DFT results

A-lanthanum oxide, Si_La–H_i complex, charge state -2, C1 symmetry by r2SCAN meta-GGA (remark: the structure may be metastable in r2SCAN) => mean distance from H to 2 La neighbours (for the defect's H) 2.480 Å, mean distance from Si to 2 O neighbours (for the defect's Si) 1.716 Å, net spin moment 0 μB